Task: estimate the r2SCAN+rVV10 result for an α-In2Se3 homobilayer (both tetrahedrally coordinated sides at the interface) switching from AcBbA BcCaB to AcBbA CaAbC by interlayer sliding (under a vertical pressure of 4 GPa, sites lettered from the bottom, anions in capitals) (remark: not checked against measurements).
Answer: magnitude of the electrostatic potential step across a lone α-In2Se3 layer on this lattice 1.364 V